Formula  Space group  Case  Functional  Remark  Energy of formation [eV]
Sc3Cu4Si2  P-62m  neutral silicon monovacancy (VSi), 27-atom supercell, elemental reference states  r²SCAN  -  2.4
WMo2VTe8  P3m1  neutral Mo vacancy (site 1 of 2), 36-atom cell, from the pure elements  BEEF-vdW  doubtful: it includes the strain energy of another functional's geometry  3.4
ordered Hf0.25Zr0.75TiN  Pm  neutral nitrogen monovacancy (VN) (next to 5 Ti and 1 Zr), 24-atom supercell, elemental reference states  r2SCAN+rVV10  -  4.5
Na2ThAs2  P-3m1  neutral Na vacancy, 45-atom cell, from the pure elements  SevenNet-l3i5 (machine-learned potential)  -  0.9